Simulation summary

formula	space group	system	experiment	theory	result
KSr2Ni2O6	I4/mmm, No. 139	-	-	r2SCAN+U	calculated density 4.74 g cm⁻³; signed distance to the hull of all other phases (positive above) 129 meV/atom; total DOS at the Fermi energy 0.43 per eV per atom
BeB2O4	Pmn21, No. 31	-	-	r²SCAN	calculated density 3.22 g cm⁻³; signed distance to the hull of all other phases (positive above) 86 meV/atom; atomisation energy per atom 6.55 eV/atom
ordered In0.5Ga0.5O	R-3m, No. 166	-	-	r²SCAN	calculated density 7.22 g cm⁻³; signed distance to the hull of all other phases (positive above) 253 meV/atom; atomisation energy per atom 4.17 eV/atom; total DOS at the Fermi energy 0.10 per eV per atom
ZrMo2O6	P21/c, No. 14	-	-	r²SCAN	calculated density 6.05 g cm⁻³; signed distance to the hull of all other phases (positive above) 27 meV/atom; atomisation energy per atom 6.40 eV/atom; total DOS at the Fermi energy 0.11 per eV per atom
RhSiSb	Cmce, No. 64	-	-	r2SCAN+rVV10	calculated density 7.84 g cm⁻³; signed distance to the hull of all other phases (positive above) 328 meV/atom; atomisation energy per atom 4.73 eV/atom; total DOS at the Fermi energy 0.47 per eV per atom
Ca2RuO5	C2/c, No. 15	-	-	r²SCAN	calculated density 4.25 g cm⁻³; signed distance to the hull of all other phases (positive above) 72 meV/atom; atomisation energy per atom 5.23 eV/atom; total DOS at the Fermi energy 0.14 per eV per atom
CuInSn2SiN4	P21/c, No. 14	-	-	r2SCAN+rVV10	calculated density 6.64 g cm⁻³; signed distance to the hull of all other phases (positive above) 78 meV/atom; atomisation energy per atom 4.51 eV/atom; total DOS at the Fermi energy 0.06 per eV per atom
CsFeMoO5	P21, No. 4	-	-	r²SCAN	calculated density 3.47 g cm⁻³; atomisation energy per atom 5.18 eV/atom
K3TiTe3	Cmce, No. 64	-	-	r2SCAN+rVV10	calculated density 3.40 g cm⁻³; signed distance to the hull of all other phases (positive above) 6 meV/atom; atomisation energy per atom 3.29 eV/atom
Cs4NaPbNS3	P1, No. 1	-	-	r²SCAN	calculated density 3.98 g cm⁻³; signed distance to the hull of all other phases (positive above) 51 meV/atom; atomisation energy per atom 3.02 eV/atom
Ti4Si	Fmmm, No. 69	-	-	r²SCAN	calculated density 4.44 g cm⁻³; signed distance to the hull of all other phases (positive above) 37 meV/atom; atomisation energy per atom 5.07 eV/atom; total DOS at the Fermi energy 0.51 per eV per atom
Tl2Sn2S3	I213, No. 199	-	Tl2Sn2S3 (monoclinic): density 6.55 g/cm³ (X-ray)	r2SCAN+rVV10	calculated density 5.70 g cm⁻³; signed distance to the hull of all other phases (positive above) 112 meV/atom; atomisation energy per atom 3.36 eV/atom
Sr3P2	Pnma, No. 62	spin-restricted	Sr3P2 (phase not stated): density 2.68 g/cm³	r²SCAN	calculated density 3.57 g cm⁻³; atomisation energy per atom 3.70 eV/atom
LaYRhAl4Si2	I4mm	-	-	r²SCAN	calculated density 4.66 g cm⁻³; signed distance to the hull of all other phases (positive above) 30 meV/atom; atomisation energy per atom 4.89 eV/atom; total DOS at the Fermi energy 0.31 per eV per atom
Hf4O5H6	P21/m	-	-	r²SCAN	calculated density 10.31 g cm⁻³; signed distance to the hull of all other phases (positive above) 12 meV/atom; atomisation energy per atom 5.65 eV/atom; total DOS at the Fermi energy 0.01 per eV per atom
SnNbSe4	P2/m	-	-	r2SCAN+rVV10	calculated density 6.04 g cm⁻³; signed distance to the hull of all other phases (positive above) 28 meV/atom; atomisation energy per atom 4.21 eV/atom; total DOS at the Fermi energy 0.12 per eV per atom